Simulation summary

* tetragonal C₆MoTa₂V₃ (P4mm): AM05 (remark: doubtful: it includes the strain energy of another functional's geometry) E_f -0.41 eV/atom
* tetragonal Hf₂NiRu (P4/mmm): DFT-LDA E_f -0.60 eV/atom
* tetragonal ordered Sn₀.₂₅Ge₀.₇₅Se₂ (P4̄): GGA-PBEsol E_f -0.23 eV/atom
* MoCu2 (I4/mmm): BEEF-vdW elastic constant C13 139.9 GPa, elastic constant C33 185.6 GPa, elastic constant C44 104.2 GPa, VRH Poisson's ratio 0.338, longitudinal wave speed c_L in a polycrystal 5.149 km s⁻¹, isotropic aggregate V_S 2.550 km s⁻¹
* Mg2GeSi (Amm2): PET-OMat-S (machine-learned potential) (remark: without LO-TO splitting) highest phonon wavenumber at q = 0 (without LO–TO splitting) 337 cm⁻¹
* IrPtNi2Si2 (P4mm): GGA-PBEsol mean atomic volume 12.3 Å³/atom
* orthorhombic ordered Sn₀.₃₇₅Si₀.₁₂₅Ge₀.₅ (Amm2): HSE06 hybrid DFT density of states within about 0.2 eV of the Fermi energy 0.025 states/eV per atom
* tetragonal Al₂AsInP₂ (I4̄m2): GW (G0W0@PBE) calculated bandgap energy 2.14 eV
* tetragonal LiNaS (P4/nmm): r2SCAN meta-GGA E_f -1.43 eV/atom
* hexagonal Ti₃Zn (P6₃/mmc): r2SCAN meta-GGA density 5.383 g/cm3, mean nearest-neighbour distance 2.764 Å, lattice parameter along the a axis 5.649 Å, c-axis length 4.665 Å, ⟨d⟩ from the Zn site to its 12 NNs 2.823 Å
* rhombohedral InLuS₂ (R3m): r2SCAN0 calculated bandgap energy 2.18 eV
* tetragonal Ca₆Cd₃In₂Mg (I4mm): r2SCAN meta-GGA (remark: without LO-TO splitting) highest phonon wavenumber at q = 0 (without LO–TO splitting) 209 cm⁻¹
* tetragonal AuGa₂In (P4/mmm), in the AuInSn₂ lattice: WC calculated bandgap energy 0.00 eV
* cubic Te (Pm3̄m), at 3 GPa: GGA-PBEsol lattice parameter along the a axis 3.105 Å, density 7.080 g/cm3, mean nearest-neighbour distance 3.105 Å, shortest Te–neighbor distance in the first coordination shell 3.105 Å, maximum first-shell bond length around tellurium 3.105 Å, dilatation ΔV/V -4.457 %; vs measured: Te (hexagonal (trigonal symmetry), P3121) at ambient pressure: density = 6.24 g/cm³ (298 K)
* orthorhombic MgNNa (Ama2): HSE06 hybrid DFT (remark: doubtful: it includes the strain energy of another functional's geometry) E_f 0.09 eV/atom
* CuAu-ordered AlCuSe₂, ε = +1.6% along [110], all other strain components zero: vdW-DF-cx calculated minimum vertical band gap 1.020 eV; vs measured: unstrained AlCuSe2 (chalcopyrite, I-42d): band gap = 2.7 eV (direct)